DFT results

compound & space group & system & theory & remark & result \\
\hline
CdHg3O4 & Pm & - & MACE-MPA-0 (machine-learned potential) & doubtful: it includes the strain energy of another functional's geometry & formation energy from the elements -0.54 eV atom⁻¹ \\
Ba$_{2}$Pd$_{6}$CuP & #166 & - & PET-OMat-S (machine-learned potential) & - & single-crystal elastic constant C44 19.04 GPa; Poisson's ratio (Voigt–Reuss–Hill average) 0.389; isotropic aggregate V$_{P}$ 3.683 km s⁻¹; transverse elastic wave velocity in the polycrystal 1.568 km s⁻¹; Debye temperature Θ$_{D}$ from the average sound velocity 190.5 K \\
Ba2Ag5BiS6 & C2/m & P substituting for S (next to 1 Ag, 3 Ba and 2 Bi), 1 in 18 & PBEsol+D3(BJ) & doubtful: it includes the strain energy of another functional's geometry & substitution energy E$_{sub}$ 2.57 eV \\
MgZrPdZn(110) surface & #216 & 4.6 Å film & PBEsol & - & work function 3.96 eV \\
ZrOTe & P4/nmm & - & SevenNet-0+D3(BJ) (machine-learned potential) & - & cell volume per atom 19.2 Å³ per atom \\
Li$_{2}$PtH$_{6}$(111) surface & #225 & 15.3 Å film & HSE06 & - & ionization potential 6.83 eV \\
CdO & R3m & - & vdW-DF3-opt2 & - & calculated HOMO-LUMO gap 0.000 eV \\
Ti$_{2}$MoAu(110) surface & #225 & 11.1 Å film & optB88-vdW & - & work function 4.68 eV \\
Cs$_{2}$CaF$_{4}$ & #139 & Ba substituting for Cs (Ba$_{Cs}$), 1 in 10 & HSE06 & - & calculated largest eigenvalue gap in the neighborhood of the Fermi level 7.763 eV; calculated HOMO-LUMO gap 0.000 eV \\
γ-MnP$_{4}$ & - & As substituting for P (As$_{P}$) (site 8 of 8), 1 in 32 & r²SCAN & - & substitution energy E$_{sub}$ 0.72 eV \\
TiRu$_{3}$Al$_{2}$ & #65 & - & PET-MAD-S 1.6 (machine-learned potential) & - & cell volume per atom 13.7 Å³ per atom \\
β-MoSi2 & P6222 & Cu substituting for Mo, 1 in 9 & r²SCAN & - & substitution energy E$_{sub}$ 3.68 eV \\